| Compound | Case | Method | Remark | Initial-state O 1s binding-energy shift (relative to its element's mean in the defect-free film) [eV] | Initial-state O 1s binding-energy shift (relative to the same atom without the defect) [eV] |
|---|---|---|---|---|---|
| low-density amorphous structure of InGaZnO4 at 4.75 grams per cubic centimetre | O atom (bonded to 1 In, 1 Ga and 1 Zn; 2.89 Å from the defect) at interstitial H (charge -1; as H on metal; nearest metals Ga at 1.7 Å, Zn at 1.8 Å, Ga at 3.1 Å, In at 3.4 Å and In at 3.5 Å) | DFT-r2SCAN | not checked against measurements; a learned potential made the glass; usually not the lowest form at this charge; without the cell's charged background, about 0.2 eV higher per unit of positive charge; with the core hole its sign may differ | -0.25 | -0.44 |